{"formula": "tetragonal AgInSe2", "case": "non-spin-polarized", "measured": "AgInSe2 (I-42d): cohesive energy = 3.122 eV per atom (mass spectrometry); AgInSe2 (chalcopyrite, I-42d): density = 5.81 g/cm³ (X-ray)", "xc": "r2SCAN+rVV10", "density [g/cc]": 5.73, "E_coh [eV/atom]": 3.30}
{"formula": "NbBe3", "sg": "R-3m", "xc": "DFT-r2SCAN", "E_form [eV/atom]": -0.26}
{"formula": "Sc3SiN2", "sg": "P6_3/mmc", "xc": "DFT-r2SCAN", "density [g/cc]": 3.83, "ΔE vs. competing phases [meV per atom]": 98, "E_coh [eV/atom]": 6.03, "density of states at the Fermi energy [per eV per atom]": 0.18}
{"formula": "Nb5W2", "sg": "R-3m", "xc": "DFT-r2SCAN", "net magnetization [Bohr magnetons per atom]": 0.00}
{"formula": "delafossite CuScO2", "sg": "R-3m", "xc": "r2SCAN+rVV10", "E_form [eV/atom]": -2.62}
{"formula": "CaAl4O7", "sg": "C2/c", "case": "(100) surface", "xc": "DFT-r2SCAN", "ionization potential [eV]": 7.29}
{"formula": "Ni3Cu4Zn", "sg": "C2/m", "xc": "DFT-r2SCAN", "remark": "the magnetic order is undecided", "maximum magnetic moment on an individual atom [μB]": 0.30, "volume magnetization μ0M [T]": 0.00, "magnitude of the spin polarization at the Fermi level [%]": 0.00, "lowest energy among non-FM spin configurations, referenced to FM [meV per magnetic atom]": -1}
{"formula": "Ga2AlN3", "sg": "Imm2", "xc": "r2SCAN+rVV10", "V/N [A^3/atom]": 11.0}